First-principles data

compound; case; method; remark; Sc 2p XPS chemical shift vs. the equivalent site in the defect-free crystal [eV]; ΔEB(Sc 2p) relative to the perfect-crystal Sc site average [eV]; initial-state contribution to the Sc 2p core-level shift relative to the same site in the perfect crystal [eV]; screening contribution to the Sc 2p binding-energy shift with respect to the corresponding site in the pristine crystal [eV]
cubic Sc₂O₃; vacant oxygen site adjacent to nitrogen substituting for oxygen, charge -1, atom: Sc with 1 N at 2.10 Å and 4 O at 2.12 to 2.20 Å, 2.1 Å from the defect; r2SCAN ΔSCF; such values missed their lab check, which had only other elements; -1.71; -1.74; -0.76; -0.95